Computed values

According to LDA, ordered In$_{0.6}$Al$_{0.4}$As$_{0.4}$P$_{0.6}$ [#44] has a computed E$_{gap}$ of 0.8 eV.
According to LDA, Mg2GeO4 [Cmc21] has a reciprocal of the direction-averaged inverse hole effective mass of 1.746 m₀.